amorphous HfO₂ with 6.7 OH/nm², reaction [C5H7O2]* + HfCp(NMe2)3 → NMe2* + [C5H7O2]Hf(C5H5)(NMe2)2* (HfCp(NMe2)3 = (cyclopentadienyl)tris(dimethylamido)hafnium) at a full inhibitor layer of acetylacetone (enol) (bound by Hacac + OH* → C5H7O2* + H2O; 3.3 per nm²), less one molecule per cell,, 1.19 nm² of surface per supercell; HSE06-D3(BJ)//r²SCAN+rVV10 (remark: not checked against measurements; a higher saddle may lie on the way; from a constrained structure, not a true saddle; one patch of a glass that a learned potential made); apparent barrier (transition state vs. separated reactants): 1.94 eV; energy barrier with respect to the adsorbed state: 2.74 eV
thermal ALD of NiSi on Ni/Si-terminated NiSi(111) from Ni(iPr-amd)2, then SiH2I2, doses: 10 Pa for 2 s then 100 Pa for 10 s, with 5 s purges, iPr-amd: N,N'-diisopropylacetamidinate; a mean-field microkinetic model on r²SCAN+rVV10//rev-vdW-DF2 (worse than guessing on published processes) (remark: this model missed its lab check; growth from the precursor alone may be false; the precursor already loosens a ligand as it lands; the model has no sink for the precursor's carbon, so any that stays limits growth; some by-products' volatility is assumed; no growth of NiSi, with solid SiC favoured; that may be false, as this functional puts deposition too far uphill; not yet steady); net Ni growth per cycle at 100 °C: 0.00 atoms/nm²; net Si growth per cycle at 100 °C: 0.030 atoms/nm²; net Ni growth per cycle at 400 °C: 0.00 atoms/nm²; net Si growth per cycle at 400 °C: 0.00 atoms/nm²